Relaxed structures from a DFT study of these cases:
- a 2-atom Sn cluster on Ru(0001), with a full layer of H in fcc hollows
- a single Sn adatom on Ru(0001), with a full layer of H in fcc hollows
- a 3-atom Sn cluster on Ru(0001), with a full layer of H in fcc hollows
- a 4-atom Sn cluster on Ru(0001), with a full layer of H in fcc hollows
- a 5-atom Sn cluster on Ru(0001), with a full layer of H in fcc hollows
- a 6-atom Sn cluster on Ru(0001), with a full layer of H in fcc hollows

They can include metastable forms and reference structures, such as a clean host or a free molecule. Learned potentials proposed many of the starting structures, and made any amorphous part.

A slab (H16Ru64Sn4), relaxed in PBEsol with the first 32 atoms held:
84
Lattice="10.788 0 0 -5.394 9.3427 0 0 0 25.9" pbc="T T F"
Ru -0.002 1.559 2
Ru 2.695 1.559 2
Ru 5.392 1.559 2
Ru 8.089 1.559 2
Ru -1.35 3.894 2
Ru 1.347 3.894 2
Ru 4.044 3.894 2
Ru 6.741 3.894 2
Ru -2.699 6.23 2
Ru -0.002 6.23 2
Ru 2.695 6.23 2
Ru 5.392 6.23 2
Ru -4.047 8.566 2
Ru -1.35 8.566 2
Ru 1.347 8.566 2
Ru 4.044 8.566 2
Ru 1.347 0.78 4.126
Ru 4.044 0.78 4.126
Ru 6.741 0.78 4.126
Ru 9.438 0.78 4.126
Ru -0.002 3.116 4.126
Ru 2.695 3.116 4.126
Ru 5.392 3.116 4.126
Ru 8.089 3.116 4.126
Ru -1.35 5.452 4.126
Ru 1.347 5.452 4.126
Ru 4.044 5.452 4.126
Ru 6.741 5.452 4.126
Ru -2.699 7.787 4.126
Ru -0.002 7.787 4.126
Ru 2.695 7.787 4.126
Ru 5.392 7.787 4.126
Ru 8.094 1.545 6.241
Ru -0.012 1.563 6.223
Ru 2.696 1.555 6.185
Ru 5.399 1.555 6.219
Ru -1.348 3.9 6.216
Ru 1.337 3.9 6.215
Ru 4.048 3.896 6.185
Ru 6.738 3.899 6.219
Ru -2.702 6.232 6.226
Ru -0.006 6.225 6.215
Ru 2.687 6.237 6.224
Ru 5.394 6.232 6.221
Ru -4.048 8.563 6.221
Ru -1.355 8.566 6.219
Ru 1.361 8.568 6.241
Ru 4.034 8.571 6.258
Ru 1.41 0.799 8.287
Ru 4.005 0.806 8.298
Ru -0.003 3.146 8.332
Ru 2.714 3.105 8.285
Ru 5.352 3.137 8.299
Ru 8.088 3.144 8.328
Ru 1.32 5.438 8.333
Ru 4.059 5.387 8.288
Ru -1.357 5.456 8.324
Ru 6.749 5.459 8.327
Ru -2.701 7.776 8.327
Ru -0.026 7.774 8.33
Ru 6.722 0.793 8.402
Ru 5.436 7.762 8.374
Ru 9.455 0.817 8.458
Ru 2.673 7.754 8.458
H 8.086 0.003 9.348
H 0.138 0.062 9.278
H 5.287 0.164 9.347
H 1.391 2.409 9.334
H 2.656 4.599 9.333
H 4.063 6.858 9.279
H 4.031 2.346 9.364
H 6.527 2.334 9.359
H -2.703 4.708 9.365
H -0.015 4.681 9.404
H 5.405 4.668 9.372
H -3.991 6.976 9.393
H -1.383 6.994 9.366
H -2.689 9.336 9.371
H -0.537 1.974 9.541
H 2.072 6.484 9.541
Sn 8.25 1.994 10.723
Sn 1.054 8.203 10.724
Sn 4.349 8.391 10.817
Sn 7.933 0.093 12.911

A slab (H16Ru64Sn5), relaxed in r2SCAN+rVV10 with the first 32 atoms held:
85
Lattice="10.788 0 0 -5.394 9.3427 0 0 0 25.9" pbc="T T F"
Ru -0.002 1.559 2
Ru 2.695 1.559 2
Ru 5.392 1.559 2
Ru 8.089 1.559 2
Ru -1.35 3.894 2
Ru 1.347 3.894 2
Ru 4.044 3.894 2
Ru 6.741 3.894 2
Ru -2.699 6.23 2
Ru -0.002 6.23 2
Ru 2.695 6.23 2
Ru 5.392 6.23 2
Ru -4.047 8.566 2
Ru -1.35 8.566 2
Ru 1.347 8.566 2
Ru 4.044 8.566 2
Ru 1.347 0.78 4.126
Ru 4.044 0.78 4.126
Ru 6.741 0.78 4.126
Ru 9.438 0.78 4.126
Ru -0.002 3.116 4.126
Ru 2.695 3.116 4.126
Ru 5.392 3.116 4.126
Ru 8.089 3.116 4.126
Ru -1.35 5.452 4.126
Ru 1.347 5.452 4.126
Ru 4.044 5.452 4.126
Ru 6.741 5.452 4.126
Ru -2.699 7.787 4.126
Ru -0.002 7.787 4.126
Ru 2.695 7.787 4.126
Ru 5.392 7.787 4.126
Ru 2.694 1.546 6.235
Ru 0.005 1.557 6.234
Ru 5.389 1.557 6.216
Ru 8.087 1.552 6.226
Ru -1.355 3.893 6.216
Ru 1.341 3.895 6.206
Ru 4.039 3.897 6.193
Ru 6.738 3.898 6.19
Ru -2.698 6.236 6.228
Ru -0.003 6.234 6.227
Ru 2.69 6.232 6.211
Ru 5.389 6.237 6.222
Ru -1.342 8.574 6.243
Ru 1.339 8.566 6.227
Ru 4.045 8.566 6.237
Ru -4.048 8.574 6.252
Ru 2.682 3.182 8.289
Ru 5.386 3.151 8.31
Ru 8.043 3.161 8.32
Ru -1.352 5.424 8.318
Ru 1.348 5.438 8.32
Ru 4.034 5.427 8.31
Ru 6.732 5.413 8.306
Ru 4.065 0.766 8.427
Ru 6.703 0.834 8.388
Ru 9.44 0.79 8.373
Ru 0.003 3.144 8.37
Ru 2.711 7.741 8.364
Ru -2.692 7.782 8.375
Ru -0.019 7.787 8.419
Ru 5.398 7.761 8.407
Ru 1.359 0.778 8.461
H 8.037 0.017 9.261
H 10.741 0.015 9.292
H 1.409 2.449 9.343
H 4.017 2.427 9.303
H -1.423 2.497 9.308
H 6.766 6.867 9.338
H 0 4.692 9.383
H 2.705 4.671 9.4
H 5.374 4.678 9.372
H 8.075 4.665 9.405
H -1.328 6.891 9.358
H 1.328 6.937 9.36
H 4.04 6.872 9.367
H 7.485 1.956 9.512
H 0.799 8.924 9.483
H 2.754 0.804 9.552
Sn 5.709 2.014 10.736
Sn -0.976 8.603 10.848
Sn -0.088 1.886 10.886
Sn -3.965 8.516 10.854
Sn 3.718 8.458 10.904

A slab (H16Ru64Sn5), relaxed in r2SCAN+rVV10 with the first 32 atoms held:
85
Lattice="10.788 0 0 -5.394 9.3427 0 0 0 25.9" pbc="T T F"
Ru -0.002 1.559 2
Ru 2.695 1.559 2
Ru 5.392 1.559 2
Ru 8.089 1.559 2
Ru -1.35 3.894 2
Ru 1.347 3.894 2
Ru 4.044 3.894 2
Ru 6.741 3.894 2
Ru -2.699 6.23 2
Ru -0.002 6.23 2
Ru 2.695 6.23 2
Ru 5.392 6.23 2
Ru -4.047 8.566 2
Ru -1.35 8.566 2
Ru 1.347 8.566 2
Ru 4.044 8.566 2
Ru 1.347 0.78 4.126
Ru 4.044 0.78 4.126
Ru 6.741 0.78 4.126
Ru 9.438 0.78 4.126
Ru -0.002 3.116 4.126
Ru 2.695 3.116 4.126
Ru 5.392 3.116 4.126
Ru 8.089 3.116 4.126
Ru -1.35 5.452 4.126
Ru 1.347 5.452 4.126
Ru 4.044 5.452 4.126
Ru 6.741 5.452 4.126
Ru -2.699 7.787 4.126
Ru -0.002 7.787 4.126
Ru 2.695 7.787 4.126
Ru 5.392 7.787 4.126
Ru 0.002 1.561 6.236
Ru 2.7 1.565 6.212
Ru 5.393 1.563 6.227
Ru 8.086 1.561 6.224
Ru -1.354 3.894 6.218
Ru 1.355 3.896 6.212
Ru 6.742 3.888 6.249
Ru -2.706 6.226 6.2
Ru 0.008 6.22 6.187
Ru 2.699 6.228 6.227
Ru 5.387 6.235 6.249
Ru -4.049 8.563 6.218
Ru -1.355 8.579 6.187
Ru 1.353 8.57 6.225
Ru 4.044 8.561 6.224
Ru 4.041 3.893 6.266
Ru 1.323 0.773 8.319
Ru 9.482 0.806 8.313
Ru -0.02 3.099 8.318
Ru -1.33 5.468 8.289
Ru -2.674 7.797 8.289
Ru -0.063 7.752 8.261
Ru 4.058 0.773 8.394
Ru 6.73 0.8 8.389
Ru 2.686 3.111 8.426
Ru 5.398 3.078 8.405
Ru 8.099 3.114 8.422
Ru 1.347 5.468 8.394
Ru 4.013 5.475 8.405
Ru 6.782 5.475 8.373
Ru 2.707 7.769 8.389
Ru 5.396 7.797 8.422
H 5.399 4.677 9.239
H -2.528 4.724 9.349
H -3.918 7.131 9.348
H 1.196 7.119 9.296
H 0.015 9.159 9.296
H 0.089 0.023 9.396
H 1.269 2.293 9.354
H -1.286 2.405 9.395
H -0.054 4.728 9.361
H -1.365 7 9.386
H 2.515 9.24 9.379
H -2.677 9.273 9.361
H 3.26 1.835 9.505
H 7.557 1.826 9.51
H 1.868 4.246 9.505
H 4.008 7.97 9.511
Sn 5.425 1.203 10.848
Sn 3.749 3.724 10.831
Sn 2.403 6.436 10.848
Sn 7.02 3.813 10.882
Sn 5.461 6.513 10.883

A slab (H16Ru64Sn5), relaxed in r2SCAN+rVV10 with the first 32 atoms held:
85
Lattice="10.788 0 0 -5.394 9.3427 0 0 0 25.9" pbc="T T F"
Ru -0.002 1.559 2
Ru 2.695 1.559 2
Ru 5.392 1.559 2
Ru 8.089 1.559 2
Ru -1.35 3.894 2
Ru 1.347 3.894 2
Ru 4.044 3.894 2
Ru 6.741 3.894 2
Ru -2.699 6.23 2
Ru -0.002 6.23 2
Ru 2.695 6.23 2
Ru 5.392 6.23 2
Ru -4.047 8.566 2
Ru -1.35 8.566 2
Ru 1.347 8.566 2
Ru 4.044 8.566 2
Ru 1.347 0.78 4.126
Ru 4.044 0.78 4.126
Ru 6.741 0.78 4.126
Ru 9.438 0.78 4.126
Ru -0.002 3.116 4.126
Ru 2.695 3.116 4.126
Ru 5.392 3.116 4.126
Ru 8.089 3.116 4.126
Ru -1.35 5.452 4.126
Ru 1.347 5.452 4.126
Ru 4.044 5.452 4.126
Ru 6.741 5.452 4.126
Ru -2.699 7.787 4.126
Ru -0.002 7.787 4.126
Ru 2.695 7.787 4.126
Ru 5.392 7.787 4.126
Ru -0.004 1.561 6.228
Ru 2.69 1.567 6.196
Ru 5.395 1.56 6.182
Ru 8.099 1.556 6.229
Ru -1.352 3.893 6.238
Ru 1.345 3.874 6.212
Ru 4.035 3.903 6.226
Ru 6.743 3.904 6.229
Ru -2.698 6.227 6.229
Ru -0.02 6.239 6.212
Ru 2.708 6.238 6.24
Ru -4.048 8.565 6.24
Ru -1.345 8.557 6.197
Ru 1.35 8.554 6.227
Ru 5.382 6.236 6.271
Ru 4.044 8.554 6.27
Ru 4.091 0.807 8.276
Ru 6.702 0.825 8.292
Ru -0.011 3.12 8.337
Ru 2.68 3.109 8.339
Ru 5.411 3.061 8.292
Ru 8.097 3.121 8.338
Ru -1.351 5.442 8.337
Ru 1.312 5.431 8.285
Ru -0.016 7.778 8.341
Ru 1.378 0.807 8.364
Ru 9.416 0.813 8.397
Ru 6.757 5.415 8.395
Ru -2.66 7.801 8.363
Ru 5.414 7.801 8.43
Ru 4.01 5.417 8.467
Ru 2.649 7.776 8.464
H 2.85 0.096 9.293
H 7.96 0.07 9.296
H 0.065 0.205 9.312
H 5.381 4.524 9.3
H -3.847 6.967 9.306
H 4.052 7.014 9.348
H 5.309 -0.001 9.359
H 4.004 2.27 9.357
H 6.747 2.343 9.39
H -1.34 2.388 9.398
H 1.357 2.364 9.41
H -2.649 4.658 9.398
H -0.025 4.66 9.358
H -1.324 7.002 9.411
H 3.28 4.201 9.561
H 1.235 7.769 9.559
Sn 2.214 5.964 10.656
Sn -3.735 8.741 10.869
Sn 5.654 5.987 10.961
Sn 3.97 8.922 10.96
Sn 3.607 6.769 12.991

A slab (H16Ru64Sn5), relaxed in r2SCAN+rVV10 with the first 32 atoms held:
85
Lattice="10.788 0 0 -5.394 9.3427 0 0 0 25.9" pbc="T T F"
Ru -0.002 1.559 2
Ru 2.695 1.559 2
Ru 5.392 1.559 2
Ru 8.089 1.559 2
Ru -1.35 3.894 2
Ru 1.347 3.894 2
Ru 4.044 3.894 2
Ru 6.741 3.894 2
Ru -2.699 6.23 2
Ru -0.002 6.23 2
Ru 2.695 6.23 2
Ru 5.392 6.23 2
Ru -4.047 8.566 2
Ru -1.35 8.566 2
Ru 1.347 8.566 2
Ru 4.044 8.566 2
Ru 1.347 0.78 4.126
Ru 4.044 0.78 4.126
Ru 6.741 0.78 4.126
Ru 9.438 0.78 4.126
Ru -0.002 3.116 4.126
Ru 2.695 3.116 4.126
Ru 5.392 3.116 4.126
Ru 8.089 3.116 4.126
Ru -1.35 5.452 4.126
Ru 1.347 5.452 4.126
Ru 4.044 5.452 4.126
Ru 6.741 5.452 4.126
Ru -2.699 7.787 4.126
Ru -0.002 7.787 4.126
Ru 2.695 7.787 4.126
Ru 5.392 7.787 4.126
Ru 0.008 1.563 6.234
Ru 5.396 1.565 6.237
Ru 8.098 1.566 6.207
Ru -1.362 3.889 6.25
Ru 1.35 3.893 6.217
Ru 4.042 3.901 6.24
Ru 6.745 3.895 6.215
Ru -2.688 6.235 6.215
Ru 0 6.227 6.195
Ru 2.702 6.235 6.222
Ru 5.399 6.227 6.221
Ru -4.039 8.575 6.243
Ru -1.355 8.569 6.22
Ru 1.351 8.562 6.214
Ru 4.041 8.572 6.216
Ru 2.694 1.553 6.25
Ru 9.428 0.744 8.309
Ru 4.038 0.752 8.348
Ru 6.782 0.798 8.321
Ru 0.026 3.146 8.33
Ru -1.31 5.457 8.33
Ru 1.321 5.457 8.307
Ru 6.748 5.468 8.294
Ru 0.007 7.756 8.321
Ru 2.726 7.785 8.331
Ru 5.337 7.776 8.316
Ru 2.668 3.132 8.38
Ru 5.436 3.142 8.362
Ru 4.045 5.475 8.396
Ru 1.349 0.798 8.491
Ru 8.062 3.094 8.474
Ru -2.672 7.786 8.454
H 4.116 2.326 9.241
H -1.328 2.394 9.316
H -2.622 4.63 9.335
H 2.603 4.79 9.343
H 5.5 4.792 9.341
H 6.654 7.016 9.329
H 0.204 9.272 9.313
H 0.022 4.674 9.424
H 1.351 7.022 9.351
H 4.02 7.021 9.413
H 2.685 9.341 9.37
H 5.349 9.305 9.362
H 0.532 1.988 9.524
H -2.287 6.406 9.468
H -3.409 8.88 9.581
H 8.005 3.089 10.162
Sn 6.341 1.96 10.638
Sn -1.172 8.12 10.664
Sn 2.501 1.589 10.77
Sn 4.085 4.216 10.885
Sn 4.496 0.777 12.746

A slab (H16Ru64Sn5), relaxed in r2SCAN+rVV10 with the first 32 atoms held:
85
Lattice="10.788 0 0 -5.394 9.3427 0 0 0 25.9" pbc="T T F"
Ru -0.002 1.559 2
Ru 2.695 1.559 2
Ru 5.392 1.559 2
Ru 8.089 1.559 2
Ru -1.35 3.894 2
Ru 1.347 3.894 2
Ru 4.044 3.894 2
Ru 6.741 3.894 2
Ru -2.699 6.23 2
Ru -0.002 6.23 2
Ru 2.695 6.23 2
Ru 5.392 6.23 2
Ru -4.047 8.566 2
Ru -1.35 8.566 2
Ru 1.347 8.566 2
Ru 4.044 8.566 2
Ru 1.347 0.78 4.126
Ru 4.044 0.78 4.126
Ru 6.741 0.78 4.126
Ru 9.438 0.78 4.126
Ru -0.002 3.116 4.126
Ru 2.695 3.116 4.126
Ru 5.392 3.116 4.126
Ru 8.089 3.116 4.126
Ru -1.35 5.452 4.126
Ru 1.347 5.452 4.126
Ru 4.044 5.452 4.126
Ru 6.741 5.452 4.126
Ru -2.699 7.787 4.126
Ru -0.002 7.787 4.126
Ru 2.695 7.787 4.126
Ru 5.392 7.787 4.126
Ru -0.006 1.55 6.216
Ru 2.691 1.56 6.231
Ru 5.391 1.565 6.201
Ru 8.095 1.562 6.221
Ru -1.367 3.902 6.213
Ru 1.346 3.901 6.223
Ru 4.042 3.893 6.221
Ru 6.743 3.899 6.193
Ru -2.698 6.229 6.195
Ru -0.003 6.237 6.239
Ru 2.697 6.222 6.233
Ru 5.386 6.232 6.246
Ru -4.054 8.574 6.224
Ru -1.353 8.567 6.212
Ru 1.347 8.556 6.215
Ru 4.047 8.57 6.232
Ru 4.094 0.784 8.338
Ru 6.71 0.794 8.295
Ru -0.051 3.131 8.288
Ru 5.385 3.098 8.334
Ru 6.733 5.465 8.324
Ru -2.736 7.799 8.334
Ru 1.336 0.759 8.393
Ru 9.442 0.774 8.421
Ru 2.731 3.128 8.376
Ru 8.102 3.134 8.375
Ru 1.378 5.438 8.403
Ru 4.054 5.401 8.395
Ru -1.355 5.454 8.417
Ru -0.027 7.796 8.368
Ru 2.674 7.797 8.372
Ru 5.421 7.807 8.399
H 7.967 0.099 9.347
H 2.802 1.427 9.342
H 1.298 2.366 9.258
H 6.685 4.018 9.316
H -2.73 6.233 9.331
H 4.051 6.992 9.257
H -1.512 8.551 9.339
H 5.548 0.082 9.445
H 6.745 2.196 9.39
H 9.271 2.25 9.418
H -0.001 4.742 9.354
H 1.29 7.094 9.358
H 0.017 0.907 9.531
H 1.962 4.198 9.518
H -0.747 6.628 9.548
H -1.942 4.263 9.556
Sn 4.133 3.274 10.697
Sn 5.745 5.955 10.75
Sn -3.652 8.719 10.716
Sn 2.532 6.01 10.894
Sn 4.041 8.779 10.88

A slab (H16Ru64Sn5), relaxed in r2SCAN+rVV10 with the first 32 atoms held:
85
Lattice="10.788 0 0 -5.394 9.3427 0 0 0 25.9" pbc="T T F"
Ru -0.002 1.559 2
Ru 2.695 1.559 2
Ru 5.392 1.559 2
Ru 8.089 1.559 2
Ru -1.35 3.894 2
Ru 1.347 3.894 2
Ru 4.044 3.894 2
Ru 6.741 3.894 2
Ru -2.699 6.23 2
Ru -0.002 6.23 2
Ru 2.695 6.23 2
Ru 5.392 6.23 2
Ru -4.047 8.566 2
Ru -1.35 8.566 2
Ru 1.347 8.566 2
Ru 4.044 8.566 2
Ru 1.347 0.78 4.126
Ru 4.044 0.78 4.126
Ru 6.741 0.78 4.126
Ru 9.438 0.78 4.126
Ru -0.002 3.116 4.126
Ru 2.695 3.116 4.126
Ru 5.392 3.116 4.126
Ru 8.089 3.116 4.126
Ru -1.35 5.452 4.126
Ru 1.347 5.452 4.126
Ru 4.044 5.452 4.126
Ru 6.741 5.452 4.126
Ru -2.699 7.787 4.126
Ru -0.002 7.787 4.126
Ru 2.695 7.787 4.126
Ru 5.392 7.787 4.126
Ru 0.011 1.567 6.219
Ru 2.713 1.554 6.216
Ru 5.388 1.56 6.208
Ru 8.067 1.581 6.215
Ru -1.364 3.91 6.22
Ru 1.353 3.916 6.216
Ru 4.046 3.901 6.225
Ru 6.736 3.892 6.215
Ru -2.701 6.229 6.236
Ru 0.005 6.22 6.25
Ru 2.697 6.221 6.224
Ru 5.386 6.224 6.22
Ru -4.041 8.549 6.229
Ru 4.049 8.535 6.224
Ru -1.354 8.576 6.235
Ru 1.34 8.562 6.216
H -0.006 0.03 7.487
H 8.1 0.026 7.461
H -1.335 2.321 7.49
H 1.328 2.332 7.481
Ru 4.061 0.768 8.332
Ru 5.393 3.076 8.315
Ru -1.347 5.48 8.336
Ru 1.339 5.463 8.337
Ru -2.649 7.785 8.329
Ru -0.029 7.777 8.322
Ru 6.694 0.784 8.434
Ru 2.715 3.126 8.412
Ru 8.063 3.149 8.42
Ru 6.743 5.448 8.383
Ru 4.041 5.455 8.407
Ru 2.662 7.759 8.415
Ru 5.402 7.756 8.428
Ru 1.388 0.769 8.508
Ru 9.419 0.774 8.537
Ru 0 3.159 8.51
H 5.375 4.516 9.335
H 5.372 0.054 9.417
H 4.086 2.372 9.394
H 6.679 2.364 9.421
H 0.016 4.711 9.422
H 2.754 4.678 9.419
H 8.008 4.686 9.42
H -3.927 6.965 9.368
H -1.354 7.011 9.405
H 1.368 6.972 9.404
H 3.889 6.95 9.446
H -2.653 9.34 9.418
Sn 2.375 9.158 10.725
Sn 1.566 2.522 10.753
Sn 9.234 2.609 10.759
Sn 5.414 6.017 10.839
Sn -5.294 9.19 10.757

A slab (H16Ru64Sn5), relaxed in r2SCAN+rVV10 with the first 32 atoms held:
85
Lattice="10.788 0 0 -5.394 9.3427 0 0 0 25.9" pbc="T T F"
Ru -0.002 1.559 2
Ru 2.695 1.559 2
Ru 5.392 1.559 2
Ru 8.089 1.559 2
Ru -1.35 3.894 2
Ru 1.347 3.894 2
Ru 4.044 3.894 2
Ru 6.741 3.894 2
Ru -2.699 6.23 2
Ru -0.002 6.23 2
Ru 2.695 6.23 2
Ru 5.392 6.23 2
Ru -4.047 8.566 2
Ru -1.35 8.566 2
Ru 1.347 8.566 2
Ru 4.044 8.566 2
Ru 1.347 0.78 4.126
Ru 4.044 0.78 4.126
Ru 6.741 0.78 4.126
Ru 9.438 0.78 4.126
Ru -0.002 3.116 4.126
Ru 2.695 3.116 4.126
Ru 5.392 3.116 4.126
Ru 8.089 3.116 4.126
Ru -1.35 5.452 4.126
Ru 1.347 5.452 4.126
Ru 4.044 5.452 4.126
Ru 6.741 5.452 4.126
Ru -2.699 7.787 4.126
Ru -0.002 7.787 4.126
Ru 2.695 7.787 4.126
Ru 5.392 7.787 4.126
Ru 0.034 1.579 6.227
Ru 2.701 1.562 6.232
Ru 5.393 1.563 6.22
Ru 8.058 1.576 6.213
Ru -1.35 3.899 6.228
Ru 1.353 3.898 6.232
Ru 4.036 3.89 6.241
Ru 6.738 3.891 6.205
Ru -2.704 6.227 6.208
Ru 0.007 6.229 6.239
Ru 2.7 6.229 6.22
Ru 5.388 6.229 6.205
Ru 4.043 8.53 6.213
Ru -4.044 8.564 6.228
Ru -1.347 8.573 6.239
Ru 1.338 8.561 6.226
H 8.114 0.017 7.461
H 10.75 0.003 7.46
H 9.419 2.305 7.461
Ru 5.421 3.14 8.321
Ru -1.388 5.496 8.311
Ru 4.079 5.463 8.321
Ru 6.742 5.452 8.313
Ru -2.679 7.731 8.311
Ru -0.016 7.779 8.331
Ru 1.379 0.764 8.437
Ru 4.057 0.785 8.386
Ru 6.71 0.79 8.43
Ru 2.705 3.121 8.42
Ru 0.001 3.151 8.436
Ru 8.062 3.154 8.438
Ru 1.359 5.46 8.386
Ru 5.412 7.745 8.438
Ru 2.688 7.756 8.43
Ru 9.435 0.778 8.531
H -0.081 4.78 9.317
H -2.646 9.222 9.317
H 5.381 0.047 9.417
H 1.26 2.287 9.376
H 4.158 2.413 9.363
H 6.693 2.353 9.427
H 2.816 4.737 9.363
H 5.382 4.667 9.382
H 8.05 4.679 9.405
H -1.356 7.007 9.402
H 1.38 6.976 9.416
H 4.034 6.96 9.426
H 6.726 6.971 9.405
Sn -1.461 2.566 10.734
Sn -5.253 9.132 10.735
Sn 2.388 9.167 10.719
Sn 2.908 1.427 10.893
Sn 1.339 4.141 10.894

A slab (H16Ru64Sn5), relaxed in r2SCAN+rVV10 with the first 32 atoms held:
85
Lattice="10.788 0 0 -5.394 9.3427 0 0 0 25.9" pbc="T T F"
Ru -0.002 1.559 2
Ru 2.695 1.559 2
Ru 5.392 1.559 2
Ru 8.089 1.559 2
Ru -1.35 3.894 2
Ru 1.347 3.894 2
Ru 4.044 3.894 2
Ru 6.741 3.894 2
Ru -2.699 6.23 2
Ru -0.002 6.23 2
Ru 2.695 6.23 2
Ru 5.392 6.23 2
Ru -4.047 8.566 2
Ru -1.35 8.566 2
Ru 1.347 8.566 2
Ru 4.044 8.566 2
Ru 1.347 0.78 4.126
Ru 4.044 0.78 4.126
Ru 6.741 0.78 4.126
Ru 9.438 0.78 4.126
Ru -0.002 3.116 4.126
Ru 2.695 3.116 4.126
Ru 5.392 3.116 4.126
Ru 8.089 3.116 4.126
Ru -1.35 5.452 4.126
Ru 1.347 5.452 4.126
Ru 4.044 5.452 4.126
Ru 6.741 5.452 4.126
Ru -2.699 7.787 4.126
Ru -0.002 7.787 4.126
Ru 2.695 7.787 4.126
Ru 5.392 7.787 4.126
Ru 0.034 1.579 6.217
Ru 2.698 1.569 6.221
Ru 5.391 1.56 6.204
Ru 8.057 1.577 6.21
Ru -1.354 3.902 6.222
Ru 1.356 3.894 6.217
Ru 4.038 3.898 6.241
Ru 6.739 3.895 6.204
Ru -2.704 6.226 6.226
Ru 2.701 6.223 6.217
Ru 5.385 6.223 6.221
Ru 4.044 8.525 6.217
Ru -4.038 8.561 6.244
Ru -1.35 8.573 6.226
Ru 1.338 8.565 6.223
Ru 0.003 6.227 6.25
H 10.763 0.015 7.444
H 8.105 0.024 7.453
H 9.427 2.312 7.453
Ru 5.423 3.098 8.303
Ru -1.348 5.477 8.326
Ru 1.348 5.451 8.325
Ru -2.647 7.758 8.318
Ru -0.023 7.773 8.326
Ru 1.375 0.79 8.434
Ru 4.053 0.775 8.378
Ru 6.703 0.785 8.428
Ru 2.681 3.121 8.411
Ru 8.066 3.146 8.428
Ru 0.006 3.156 8.422
Ru 6.75 5.447 8.378
Ru 4.033 5.461 8.411
Ru 2.664 7.76 8.423
Ru 5.398 7.758 8.434
Ru 9.434 0.782 8.517
H 4.16 2.446 9.348
H 5.356 4.518 9.348
H 5.364 0.088 9.436
H 6.693 2.365 9.435
H 2.737 4.649 9.427
H 0.037 4.675 9.4
H 8 4.654 9.436
H -3.931 6.985 9.367
H -1.353 7.01 9.414
H 1.364 6.974 9.4
H -2.62 9.256 9.367
H 1.309 2.519 9.467
H 3.867 6.95 9.468
Sn -1.376 2.659 10.71
Sn 2.404 9.206 10.71
Sn -5.255 9.263 10.737
Sn 2.861 1.621 10.832
Sn 5.421 6.056 10.833

A slab (H16Ru64Sn5), relaxed in r2SCAN+rVV10 with the first 32 atoms held:
85
Lattice="10.788 0 0 -5.394 9.3427 0 0 0 25.9" pbc="T T F"
Ru -0.002 1.559 2
Ru 2.695 1.559 2
Ru 5.392 1.559 2
Ru 8.089 1.559 2
Ru -1.35 3.894 2
Ru 1.347 3.894 2
Ru 4.044 3.894 2
Ru 6.741 3.894 2
Ru -2.699 6.23 2
Ru -0.002 6.23 2
Ru 2.695 6.23 2
Ru 5.392 6.23 2
Ru -4.047 8.566 2
Ru -1.35 8.566 2
Ru 1.347 8.566 2
Ru 4.044 8.566 2
Ru 1.347 0.78 4.126
Ru 4.044 0.78 4.126
Ru 6.741 0.78 4.126
Ru 9.438 0.78 4.126
Ru -0.002 3.116 4.126
Ru 2.695 3.116 4.126
Ru 5.392 3.116 4.126
Ru 8.089 3.116 4.126
Ru -1.35 5.452 4.126
Ru 1.347 5.452 4.126
Ru 4.044 5.452 4.126
Ru 6.741 5.452 4.126
Ru -2.699 7.787 4.126
Ru -0.002 7.787 4.126
Ru 2.695 7.787 4.126
Ru 5.392 7.787 4.126
Ru 0.001 1.552 6.245
Ru 2.692 1.558 6.214
Ru 5.39 1.561 6.212
Ru 8.092 1.56 6.23
Ru -1.351 3.9 6.24
Ru 1.349 3.896 6.236
Ru 4.05 3.903 6.234
Ru 6.74 3.877 6.214
Ru -2.673 6.218 6.203
Ru -0.007 6.229 6.228
Ru 5.361 6.219 6.228
Ru -4.045 8.595 6.211
Ru -1.35 8.565 6.192
Ru 1.353 8.564 6.228
Ru 4.03 8.572 6.233
Ru 2.701 6.229 6.255
H -4.031 7.035 7.409
Ru 4.043 0.745 8.305
Ru 1.38 0.824 8.325
Ru 6.73 0.801 8.317
Ru -0.015 3.119 8.342
Ru 8.103 3.108 8.338
Ru -1.329 5.435 8.338
Ru -0.044 7.807 8.306
Ru 9.429 0.8 8.393
Ru 2.702 3.083 8.38
Ru 5.407 3.108 8.39
Ru 4.028 5.423 8.386
Ru 6.776 5.427 8.362
Ru 1.312 5.46 8.381
Ru -2.668 7.801 8.449
Ru 2.691 7.8 8.449
Ru 5.388 7.817 8.409
H 0.103 0.085 9.324
H 4.045 2.166 9.321
H 2.57 4.575 9.335
H 4.131 6.962 9.349
H 1.214 7.135 9.315
H 5.398 0.01 9.373
H 7.942 0.067 9.379
H 1.345 2.337 9.404
H 6.75 2.316 9.398
H -1.36 2.362 9.394
H 8.068 4.649 9.389
H -0.027 4.665 9.4
H 5.537 4.688 9.393
H -1.318 7.044 9.413
H -2.663 9.338 9.415
Sn 6.803 6.894 10.594
Sn 4.226 3.696 10.868
Sn 2.315 6.168 10.937
Sn 4.106 8.76 10.92
Sn 4.878 6.123 12.632
